Computed values

Crystal	Symmetry	Case	Functional	Peak energy of the acceptor's emission [eV]	Defect's formation energy in mid-gap, under the growth that favours it [eV]
KNa2VO4	I-42m	N on O's site	the study of a defect (r2SCAN, against HSE06's band edges)	1.83	2.02